DFT results

compound & space group & method & r²SCAN linear thermal expansion coefficient α$_{c}$ at 300 K [ppm/°C] & experiment \\
\hline
Cd$_{2}$SnSiAs$_{4}$ & I$\bar{4}$ & r²SCAN+rVV10, quasi-harmonic to first order & 1.8 & - \\
InSiS$_{3}$ & P$\bar{3}$1m & r²SCAN+rVV10, quasi-harmonic to first order & 16.9 & - \\
zircon-type LuVO4 & I41/amd & r²SCAN, quasi-harmonic to first order & 9.0 & linear thermal expansion coefficient = 11.8 10⁻⁶/K (zircon, along c, 298 to 1273 K, high-temperature XRD) \\